Computed values

[r2SCAN+rVV10] bare C54-TiSi2(001), surface Ti atom (bonded to 8 Si, and to C of the adsorbate; level with the adsorbate-free surface's top heavy atom) beside reacted SiMe3Cl (split into C3H9Si (on Si and Ti) and Cl (on Ti)), coverage 0.64 per nm² (remark: the thin slab distorts; the surface is metastable, as it has a lower form; other products may be lower): shortest Ti-Si bond distance = 2.58 Å, largest bond length d(Ti–Si) = 2.96 Å, interatomic distance of the Ti-C bond (substrate to adsorbate) = 2.65 Å